Relaxed structures from a DFT study of SiCl4 adsorbed on Ni/Si-terminated NiSi(111) precovered with 7.8 Ni per nm²

They can include metastable forms and reference structures, such as a clean host or a free molecule. Learned potentials proposed many of the starting structures, and made any amorphous part.

A slab (Cl4Ni51Si49), relaxed in rev-vdW-DF2 with the first 51 atoms held:
104
Lattice="12.2077 0 0 -3.6401 9.4845 0 0 0 27.5" pbc="T T F"
Si 10.925 0.632 6
Si 5.643 3.794 6
Si 0.36 6.955 6
Ni 10.224 2.833 6.214
Ni 4.942 5.995 6.214
Ni -0.341 9.156 6.214
Si 5.426 0.475 6.349
Si 0.144 3.637 6.349
Si 7.069 6.798 6.349
Si 1.746 1.488 6.425
Si 8.671 4.65 6.425
Si 3.389 7.811 6.425
Ni 3.874 2.291 6.56
Ni -1.409 5.453 6.56
Ni 5.516 8.614 6.56
Si 8.455 1.331 6.774
Si 3.172 4.492 6.774
Si -2.11 7.654 6.774
Ni 6.365 2.25 7.511
Ni 1.083 5.412 7.511
Ni 8.008 8.573 7.511
Ni -0.119 1.743 7.78
Ni 6.806 4.905 7.78
Ni 1.523 8.066 7.78
Si 9.998 2.662 8.517
Si 4.716 5.824 8.517
Si -0.567 8.985 8.517
Ni 2.372 1.702 8.731
Ni 9.297 4.863 8.731
Ni 4.015 8.025 8.731
Si 6.102 0.357 8.942
Si 4.499 2.505 8.866
Si 0.82 3.518 8.942
Si -0.783 5.667 8.866
Si 7.745 6.68 8.942
Si 6.142 8.828 8.866
Ni 8.229 1.16 9.077
Ni 2.947 4.321 9.077
Ni -2.336 7.483 9.077
Si 0.603 0.2 9.291
Si 7.528 3.361 9.291
Si 2.246 6.522 9.291
Ni 10.721 1.119 10.028
Ni 5.438 4.28 10.028
Ni 0.156 7.441 10.028
Ni 4.236 0.612 10.296
Ni -1.046 3.773 10.296
Ni 5.879 6.934 10.296
Si 2.147 1.531 11.033
Si 9.072 4.692 11.033
Si 3.789 7.854 11.033
Ni 6.732 0.577 11.238
Ni 1.445 3.737 11.237
Ni 8.371 6.9 11.228
Si 5.214 2.385 11.418
Si 3.58 4.527 11.435
Si -0.07 5.551 11.412
Si -1.703 7.699 11.433
Si 6.852 8.711 11.428
Si 8.87 1.38 11.451
Ni 0.406 0.047 11.63
Ni 7.337 3.206 11.625
Ni 2.054 6.367 11.622
Si -0.367 2.236 11.79
Si 6.572 5.394 11.788
Si 1.29 8.56 11.795
Ni 9.745 3.155 12.642
Ni 4.483 6.292 12.578
Ni -0.801 9.458 12.586
Ni 3.359 2.559 12.725
Ni -1.921 5.735 12.714
Ni 4.996 8.888 12.732
Si 6.465 0.3 13.523
Si 1.16 3.435 13.513
Si 8.071 6.633 13.5
Ni 5.784 2.496 13.664
Ni 0.524 5.656 13.655
Ni 7.423 8.837 13.686
Si 9.563 1.048 14.039
Ni -0.525 1.907 13.988
Si 4.312 4.192 14.026
Ni 6.412 5.074 13.996
Si -0.956 7.346 14.035
Ni 1.134 8.241 14.003
Si 0.938 0.166 14.089
Si 7.845 3.296 14.107
Si 2.588 6.477 14.081
Si 4.174 1.037 14.401
Si -1.092 4.225 14.387
Si 5.805 7.359 14.392
Ni 2.118 1.946 14.835
Ni 9.026 5.111 14.771
Ni 3.741 8.251 14.82
Ni 2.381 4.447 15.088
Ni -2.894 7.609 15.074
Ni 7.642 1.29 15.16
Ni 9.682 2.826 15.393
Ni 4.365 5.947 15.364
Ni -0.921 9.118 15.359
Cl 7.09 0.902 17.428
Cl 9.83 2.818 17.71
Cl 6.477 8.968 17.774
Si 8.954 1.041 18.32
Cl 8.688 1.102 20.336

A slab (Cl4Ni51Si49), relaxed in rev-vdW-DF2 with the first 51 atoms held:
104
Lattice="12.2077 0 0 -3.6401 9.4845 0 0 0 27.5" pbc="T T F"
Si 10.925 0.632 6
Si 5.643 3.794 6
Si 0.36 6.955 6
Ni 10.224 2.833 6.214
Ni 4.942 5.995 6.214
Ni -0.341 9.156 6.214
Si 5.426 0.475 6.349
Si 0.144 3.637 6.349
Si 7.069 6.798 6.349
Si 1.746 1.488 6.425
Si 8.671 4.65 6.425
Si 3.389 7.811 6.425
Ni 3.874 2.291 6.56
Ni -1.409 5.453 6.56
Ni 5.516 8.614 6.56
Si 8.455 1.331 6.774
Si 3.172 4.492 6.774
Si -2.11 7.654 6.774
Ni 6.365 2.25 7.511
Ni 1.083 5.412 7.511
Ni 8.008 8.573 7.511
Ni -0.119 1.743 7.78
Ni 6.806 4.905 7.78
Ni 1.523 8.066 7.78
Si 9.998 2.662 8.517
Si 4.716 5.824 8.517
Si -0.567 8.985 8.517
Ni 2.372 1.702 8.731
Ni 9.297 4.863 8.731
Ni 4.015 8.025 8.731
Si 6.102 0.357 8.942
Si 4.499 2.505 8.866
Si 0.82 3.518 8.942
Si -0.783 5.667 8.866
Si 7.745 6.68 8.942
Si 6.142 8.828 8.866
Ni 8.229 1.16 9.077
Ni 2.947 4.321 9.077
Ni -2.336 7.483 9.077
Si 0.603 0.2 9.291
Si 7.528 3.361 9.291
Si 2.246 6.522 9.291
Ni 10.721 1.119 10.028
Ni 5.438 4.28 10.028
Ni 0.156 7.441 10.028
Ni 4.236 0.612 10.296
Ni -1.046 3.773 10.296
Ni 5.879 6.934 10.296
Si 2.147 1.531 11.033
Si 9.072 4.692 11.033
Si 3.789 7.854 11.033
Ni 6.731 0.577 11.238
Ni 1.445 3.737 11.237
Ni 8.371 6.9 11.228
Si 5.213 2.385 11.418
Si 3.58 4.527 11.435
Si -0.07 5.551 11.412
Si -1.703 7.7 11.433
Si 6.852 8.711 11.428
Si 8.87 1.381 11.451
Ni 0.406 0.047 11.63
Ni 7.337 3.206 11.625
Ni 2.054 6.367 11.622
Si -0.367 2.236 11.791
Si 6.572 5.394 11.788
Si 1.29 8.561 11.795
Ni 9.745 3.155 12.642
Ni 4.483 6.293 12.578
Ni -0.801 9.458 12.586
Ni 3.358 2.56 12.725
Ni -1.921 5.735 12.714
Ni 4.996 8.888 12.732
Si 6.464 0.3 13.523
Si 1.16 3.435 13.513
Si 8.071 6.634 13.501
Ni 5.783 2.496 13.664
Ni 0.524 5.656 13.656
Ni 7.423 8.838 13.686
Si 9.562 1.048 14.04
Ni -0.525 1.908 13.989
Si 4.312 4.193 14.027
Ni 6.412 5.074 13.996
Si -0.957 7.347 14.035
Ni 1.134 8.241 14.003
Si 0.937 0.167 14.089
Si 7.844 3.297 14.106
Si 2.588 6.477 14.081
Si 4.174 1.037 14.401
Si -1.092 4.225 14.387
Si 5.804 7.36 14.392
Ni 2.117 1.946 14.836
Ni 9.025 5.111 14.771
Ni 3.741 8.252 14.82
Ni 2.381 4.447 15.088
Ni -2.894 7.609 15.074
Ni 7.64 1.291 15.16
Ni 9.681 2.827 15.394
Ni 4.365 5.948 15.365
Ni -0.921 9.119 15.359
Cl 7.076 0.908 17.427
Cl 9.818 2.824 17.712
Cl 6.461 8.974 17.786
Si 8.938 1.05 18.324
Cl 8.667 1.116 20.34

A slab (Cl4Ni51Si49), relaxed in rev-vdW-DF2 with the first 51 atoms held:
104
Lattice="12.2077 0 0 -3.6401 9.4845 0 0 0 27.5" pbc="T T F"
Si 10.925 0.632 6
Si 5.643 3.794 6
Si 0.36 6.955 6
Ni 10.224 2.833 6.214
Ni 4.942 5.995 6.214
Ni -0.341 9.156 6.214
Si 5.426 0.475 6.349
Si 0.144 3.637 6.349
Si 7.069 6.798 6.349
Si 1.746 1.488 6.425
Si 8.671 4.65 6.425
Si 3.389 7.811 6.425
Ni 3.874 2.291 6.56
Ni -1.409 5.453 6.56
Ni 5.516 8.614 6.56
Si 8.455 1.331 6.774
Si 3.172 4.492 6.774
Si -2.11 7.654 6.774
Ni 6.365 2.25 7.511
Ni 1.083 5.412 7.511
Ni 8.008 8.573 7.511
Ni -0.119 1.743 7.78
Ni 6.806 4.905 7.78
Ni 1.523 8.066 7.78
Si 9.998 2.662 8.517
Si 4.716 5.824 8.517
Si -0.567 8.985 8.517
Ni 2.372 1.702 8.731
Ni 9.297 4.863 8.731
Ni 4.015 8.025 8.731
Si 6.102 0.357 8.942
Si 4.499 2.505 8.866
Si 0.82 3.518 8.942
Si -0.783 5.667 8.866
Si 7.745 6.68 8.942
Si 6.142 8.828 8.866
Ni 8.229 1.16 9.077
Ni 2.947 4.321 9.077
Ni -2.336 7.483 9.077
Si 0.603 0.2 9.291
Si 7.528 3.361 9.291
Si 2.246 6.522 9.291
Ni 10.721 1.119 10.028
Ni 5.438 4.28 10.028
Ni 0.156 7.441 10.028
Ni 4.236 0.612 10.296
Ni -1.046 3.773 10.296
Ni 5.879 6.934 10.296
Si 2.147 1.531 11.033
Si 9.072 4.692 11.033
Si 3.789 7.854 11.033
Ni 6.731 0.577 11.239
Ni 1.447 3.738 11.236
Ni 8.371 6.9 11.228
Si 8.869 1.379 11.448
Si 5.212 2.386 11.415
Si 3.582 4.53 11.438
Si -0.069 5.551 11.412
Si -1.704 7.698 11.433
Si 6.853 8.71 11.431
Ni 0.405 0.048 11.632
Ni 7.337 3.206 11.625
Ni 2.054 6.366 11.622
Si -0.365 2.237 11.791
Si 6.57 5.394 11.787
Si 1.29 8.559 11.795
Ni 9.747 3.154 12.64
Ni 4.483 6.295 12.584
Ni -0.802 9.457 12.585
Ni 3.357 2.561 12.723
Ni -1.92 5.731 12.714
Ni 4.997 8.886 12.732
Si 6.462 0.295 13.522
Si 1.163 3.434 13.511
Si 8.07 6.632 13.5
Ni 5.785 2.494 13.656
Ni 0.524 5.654 13.656
Ni 7.423 8.837 13.692
Si 9.565 1.05 14.028
Ni -0.522 1.907 13.991
Si 4.314 4.186 14.035
Ni 6.411 5.072 13.993
Si -0.958 7.343 14.035
Ni 1.132 8.238 14.002
Si 0.94 0.165 14.089
Si 7.844 3.291 14.104
Si 2.587 6.476 14.082
Si 4.173 1.036 14.394
Si -1.089 4.221 14.393
Si 5.81 7.361 14.41
Ni 2.12 1.946 14.835
Ni 9.025 5.106 14.767
Ni 3.745 8.249 14.821
Ni 2.38 4.446 15.09
Ni -2.896 7.606 15.075
Ni 7.649 1.276 15.154
Ni 9.684 2.816 15.392
Ni 4.364 5.946 15.365
Ni -0.919 9.117 15.357
Cl 7.05 0.852 17.396
Cl 9.837 2.69 17.721
Cl 6.828 4.17 17.862
Si 7.867 2.504 18.34
Cl 7.862 2.172 20.347

A slab (Cl4Ni51Si49), relaxed in rev-vdW-DF2 with the first 51 atoms held:
104
Lattice="12.2077 0 0 -3.6401 9.4845 0 0 0 27.5" pbc="T T F"
Si 10.925 0.632 6
Si 5.643 3.794 6
Si 0.36 6.955 6
Ni 10.224 2.833 6.214
Ni 4.942 5.995 6.214
Ni -0.341 9.156 6.214
Si 5.426 0.475 6.349
Si 0.144 3.637 6.349
Si 7.069 6.798 6.349
Si 1.746 1.488 6.425
Si 8.671 4.65 6.425
Si 3.389 7.811 6.425
Ni 3.874 2.291 6.56
Ni -1.409 5.453 6.56
Ni 5.516 8.614 6.56
Si 8.455 1.331 6.774
Si 3.172 4.492 6.774
Si -2.11 7.654 6.774
Ni 6.365 2.25 7.511
Ni 1.083 5.412 7.511
Ni 8.008 8.573 7.511
Ni -0.119 1.743 7.78
Ni 6.806 4.905 7.78
Ni 1.523 8.066 7.78
Si 9.998 2.662 8.517
Si 4.716 5.824 8.517
Si -0.567 8.985 8.517
Ni 2.372 1.702 8.731
Ni 9.297 4.863 8.731
Ni 4.015 8.025 8.731
Si 6.102 0.357 8.942
Si 4.499 2.505 8.866
Si 0.82 3.518 8.942
Si -0.783 5.667 8.866
Si 7.745 6.68 8.942
Si 6.142 8.828 8.866
Ni 8.229 1.16 9.077
Ni 2.947 4.321 9.077
Ni -2.336 7.483 9.077
Si 0.603 0.2 9.291
Si 7.528 3.361 9.291
Si 2.246 6.522 9.291
Ni 10.721 1.119 10.028
Ni 5.438 4.28 10.028
Ni 0.156 7.441 10.028
Ni 4.236 0.612 10.296
Ni -1.046 3.773 10.296
Ni 5.879 6.934 10.296
Si 2.147 1.531 11.033
Si 9.072 4.692 11.033
Si 3.789 7.854 11.033
Ni 6.731 0.575 11.232
Ni 8.367 6.898 11.229
Ni 1.451 3.741 11.256
Si 8.866 1.37 11.445
Si 5.208 2.382 11.443
Si -0.065 5.553 11.389
Si -1.702 7.695 11.432
Si 6.849 8.712 11.422
Si 3.587 4.523 11.453
Ni 0.408 0.041 11.621
Ni 7.335 3.203 11.635
Ni 2.061 6.368 11.614
Si -0.348 2.24 11.784
Si 6.565 5.391 11.796
Si 1.296 8.557 11.788
Ni 9.747 3.139 12.612
Ni 4.483 6.298 12.585
Ni -0.794 9.454 12.572
Ni -1.924 5.731 12.692
Ni 4.999 8.891 12.73
Ni 3.343 2.553 12.769
Si 6.451 0.307 13.514
Si 8.071 6.613 13.502
Si 1.197 3.434 13.553
Ni 0.542 5.642 13.607
Ni 5.781 2.518 13.701
Ni 7.438 8.826 13.671
Si 0.955 0.165 14.031
Ni -0.515 1.901 13.969
Ni 6.397 5.081 14.009
Ni 1.135 8.226 13.99
Si 9.596 1.026 14.062
Si 7.86 3.33 14.142
Si 4.274 4.208 14.074
Si 2.602 6.482 14.072
Si -0.946 7.278 14.075
Si -1.104 4.203 14.298
Si 4.183 1.029 14.385
Si 5.814 7.379 14.409
Ni 9.061 5.12 14.795
Ni 3.749 8.283 14.826
Ni 2.108 1.955 14.931
Ni 7.669 1.298 15.106
Ni -2.9 7.617 15.06
Ni 2.348 4.508 15.177
Ni -0.908 9.095 15.292
Ni 9.708 2.816 15.403
Ni 4.369 5.989 15.383
Cl 1.64 1.651 17.333
Cl 0.909 4.871 17.254
Cl 10.601 2.581 17.657
Si 0.357 3.082 18.116
Cl 0.545 3.186 20.143

A slab (Cl4Ni51Si49), relaxed in rev-vdW-DF2 with the first 51 atoms held:
104
Lattice="12.2077 0 0 -3.6401 9.4845 0 0 0 27.5" pbc="T T F"
Si 10.925 0.632 6
Si 5.643 3.794 6
Si 0.36 6.955 6
Ni 10.224 2.833 6.214
Ni 4.942 5.995 6.214
Ni -0.341 9.156 6.214
Si 5.426 0.475 6.349
Si 0.144 3.637 6.349
Si 7.069 6.798 6.349
Si 1.746 1.488 6.425
Si 8.671 4.65 6.425
Si 3.389 7.811 6.425
Ni 3.874 2.291 6.56
Ni -1.409 5.453 6.56
Ni 5.516 8.614 6.56
Si 8.455 1.331 6.774
Si 3.172 4.492 6.774
Si -2.11 7.654 6.774
Ni 6.365 2.25 7.511
Ni 1.083 5.412 7.511
Ni 8.008 8.573 7.511
Ni -0.119 1.743 7.78
Ni 6.806 4.905 7.78
Ni 1.523 8.066 7.78
Si 9.998 2.662 8.517
Si 4.716 5.824 8.517
Si -0.567 8.985 8.517
Ni 2.372 1.702 8.731
Ni 9.297 4.863 8.731
Ni 4.015 8.025 8.731
Si 6.102 0.357 8.942
Si 4.499 2.505 8.866
Si 0.82 3.518 8.942
Si -0.783 5.667 8.866
Si 7.745 6.68 8.942
Si 6.142 8.828 8.866
Ni 8.229 1.16 9.077
Ni 2.947 4.321 9.077
Ni -2.336 7.483 9.077
Si 0.603 0.2 9.291
Si 7.528 3.361 9.291
Si 2.246 6.522 9.291
Ni 10.721 1.119 10.028
Ni 5.438 4.28 10.028
Ni 0.156 7.441 10.028
Ni 4.236 0.612 10.296
Ni -1.046 3.773 10.296
Ni 5.879 6.934 10.296
Si 2.147 1.531 11.033
Si 9.072 4.692 11.033
Si 3.789 7.854 11.033
Ni 6.732 0.576 11.238
Ni 1.445 3.74 11.231
Ni 8.371 6.9 11.237
Si 8.866 1.371 11.441
Si 5.217 2.387 11.413
Si 3.581 4.531 11.433
Si -0.076 5.551 11.416
Si 6.846 8.708 11.431
Si -1.697 7.702 11.451
Ni 0.409 0.043 11.63
Ni 7.339 3.205 11.622
Ni 2.05 6.368 11.62
Si -0.354 2.233 11.793
Si 6.573 5.395 11.793
Si 1.282 8.56 11.783
Ni 9.769 3.141 12.583
Ni 4.487 6.294 12.571
Ni -0.824 9.472 12.636
Ni 3.362 2.567 12.711
Ni -1.928 5.73 12.723
Ni 4.985 8.89 12.755
Si 6.442 0.274 13.515
Si 1.156 3.466 13.505
Si 8.08 6.621 13.512
Ni 5.81 2.496 13.658
Ni 0.514 5.669 13.658
Ni 7.426 8.832 13.677
Si 9.6 1.054 14.028
Ni -0.514 1.934 14.007
Ni 6.404 5.088 14.005
Si 2.595 6.499 14.042
Ni 1.113 8.229 13.973
Si 0.922 0.172 14.124
Si 7.874 3.348 14.079
Si 4.319 4.166 14.052
Si -0.979 7.338 14.062
Si 4.182 1.054 14.369
Si -1.11 4.223 14.406
Si 5.801 7.38 14.408
Ni 2.116 1.962 14.8
Ni 9.041 5.132 14.836
Ni 3.729 8.29 14.896
Ni 7.668 1.315 15.072
Ni 2.378 4.472 15.078
Ni -2.92 7.62 15.092
Ni 4.357 5.96 15.333
Ni 9.645 2.819 15.363
Ni -0.886 9.13 15.391
Cl 2.837 8.763 17.442
Cl 0.915 6.005 17.637
Cl -0.519 9.022 17.71
Si 1.153 7.918 18.268
Cl 1.292 7.994 20.297
